{"compound": "α-aluminum oxide", "system": "(La_{Al}–Cl_{O}) defect complex, charge 0, spin 1/2, about C1 symmetry, nucleus: Al with 6 O at 1.80 to 2.03 Å, 4.9 Å from the atom with the most spin", "method": "DFT-HSE06", "remark": "this charge is never the stable one", "²⁷Al CQ [MHz]": -6.13, "EFG asymmetry (Vxx − Vyy)/Vzz": 0.75, "Voronoi spin population of the atom [electrons]": 0.008, "s-orbital spin population in the atom's PAW sphere [electrons]": 0.004, "p contribution to the site's PAW-sphere spin magnetisation [electrons]": 0.002, "d-orbital spin population in the atom's PAW sphere [electrons]": 0.001}
{"compound": "2H-aluminum nitride", "system": "(V_{Al}–Zn_{Al}) defect complex, charge 0, spin 1, about Cs symmetry, nucleus: Al with 4 N at 1.87 to 1.88 Å, 3.82 Å from the atom with the most spin, mean of 2 alike", "method": "DD-PBE0 on HSE06 geometries", "remark": "the ground state is unsure; may be spin-contaminated", "²⁷Al CQ [MHz]": 3.27, "Voronoi spin population of the atom [electrons]": 0.001}